Calculated properties

compound, space group, theory, volume per atom [A^3/atom]
Ag2Mo4S9, "P2_1, monoclinic", HSE06+D3, 17.9
Ta4TeSe4S3, R3m, r²SCAN+D4, 22.7
Nb3Cr3N, "Fd-3m, cubic", DFT-r2SCAN, 13.4
Si4O7Te, "P-3, trigonal", DFT-r2SCAN, 20.4
X1-Tb2SiO5, -, DFT-HSE06, 12.6
Zr6MnBi2, P-62m, DFT-r2SCAN, 22.7
Li12Ag12Cu10Se3I32, "P2, monoclinic", r²SCAN+rVV10, 32.2
Ni5MnO6, P3112, r²SCAN+U, 9.4